Lu7Pt2Sb2 (space group Imm2) by DFT (PBE) => calculated band gap 0.00 eV
Tl2Cd3(CN2)4 (space group P-3m1) by r2SCAN+rVV10 => net magnetic moment μ 0.00 μ_B/atom